First-principles data

r2SCAN gives BaSnF₄ (space group P4/mmm, tetragonal) a modulus of rigidity of 22 GPa and a Young's modulus of 61 GPa. r2SCAN gives NaLu₂CuS₄ (space group C2/m, monoclinic) a formation energy from the elements of -1.79 eV/atom. r2SCAN predicts that ordered K₀.₄Na₁.₆O (space group I4/m, tetragonal) has a D_calc of 2.46 g/cc, an energy relative to the most stable decomposition products of 38 meV atom⁻¹ and a cohesion energy of 2.92 eV/atom. PBE gives LiCuMoO₄ (space group I-4, tetragonal) a formation energy from the elements of -1.69 eV/atom. r²SCAN+rVV10 gives AuInSe₂ (space group P-4m2, tetragonal) a D_calc of 7.17 g/cc, an energy relative to the most stable decomposition products of 116 meV atom⁻¹, a cohesion energy of 3.29 eV/atom and a D(EF) of 0.02 per eV per atom. r2SCAN gives Ba₃Ta₃O₆(BO₃)₂ (space group P-62m, hexagonal) an average volume per atom of 13.7 Å³ per atom. r2SCAN predicts that MgAu₂Ga₂Sn (space group P4₂/nnm, tetragonal) has a formation energy from the elements of -0.29 eV/atom. r²SCAN+U predicts that Be₂CrF₇ (space group P6₃/mmc, hexagonal) has a formation energy from the elements of -3.30 eV/atom. PET-MAD, harmonic (on a structure that the potential relaxed and DFT didn't) predicts that LiBeN (space group P213) has a lowest Γ-point optical phonon frequency from a machine-learned potential (negative if imaginary) of 324 cm^-1, a maximum phonon frequency at Γ from a machine-learned interatomic potential (no NAC) of 899 cm^-1, a MLIP-predicted frequency of the softest cell-doubling mode (negative for an unstable mode) of 218 cm^-1, a most negative phonon frequency (MLIP, 0 if no imaginary modes) of 0 cm^-1, a maximum phonon frequency (machine-learning potential) of 975 cm^-1 and a MLIP-predicted mean phonon wavenumber of 549 cm^-1. r2SCAN gives triple perovskite Ba₃CoNb₂O₉ a current spin polarization P (maximized over direction) of 0.0 %, a largest altermagnetic band splitting of 0.00 eV and a mean altermagnetic band splitting of 0.000 eV. r²SCAN+U+rVV10 gives MgTiSeCl₃ (space group P3m1, trigonal) a formation energy from the elements of -1.81 eV/atom. r²SCAN+rVV10 gives BiSb₂O₄Cl (space group P4/mmm, tetragonal) a formation energy from the elements of -1.37 eV/atom. r2SCAN gives Fe₈Sb (space group R-3, rhombohedral) a net magnetization of 2.32 μB/atom. PBE predicts that RaCdSbP (space group P4/nmm, tetragonal) has an average volume per atom of 30.4 Å³ per atom. r2SCAN predicts that UVN2 (space group Pnma) has a theoretical band gap Eg of 0.00 eV. r2SCAN gives Cu₂CdHfTe₄ (space group P-42m, tetragonal) a formation energy from the elements of -0.53 eV/atom.